Calculated properties

| compound | space group | case | theory | CBM depth below vacuum [eV] |
|---|---|---|---|---|
| Ba4Ru3O10 | Cmce | (001) surface, ending in half a plane of O over RuO2, from the bulk band edges | r2SCAN | 3.86 |